DFT results

Within DFT-r2SCAN, AgSrTe3V (100) (space group P21/m) (7.6 Å film) is found to have an ionization energy of 4.75 eV.
TaSe2 (space group C2/m) was studied in MACE-MPA-0 (machine-learned potential) (remark: doubtful: it includes the strain energy of another functional's geometry), where its formation energy equals -0.80 eV/atom.
Within DFT-PBEsol, Ba5SrSO5 (space group Cm) is found to have a formation energy of -2.49 eV/atom.
AuLa2 (001) (space group Pnma) (4.7 Å film) was studied in DFT-r2SCAN, where its density of states within about 0.2 eV of the Fermi level equals 1.560 states/eV per atom.
Within DFT-PBEsol, the neutral Cr_{Al} defect in Al4Cr2Zr (space group I4/mmm) (28-atom cell, from the pure elements) is found to have a formation energy of 0.73 eV.
Within DFT-HSE06, NaScAs2O7 (space group C2) is found to have a volume of 13.2 Å³/atom.
Within DFT-PBEsol, a neutral Fe vacancy (next to 4 Fe, 3 Ga and 1 Ir) in Fe6IrGa (space group R-3m) (32-atom cell, from the pure elements) is found to have a formation energy of 1.30 eV.
AgNb3O8 (space group Cm) was studied in DFT-PBEsol, where its formation energy equals -2.31 eV/atom.